InZn2AgSe4 (I-42m, No. 121), (001) in-plane biaxial strain of -3% | r²SCAN | volume per atom 24.7 Å3/atom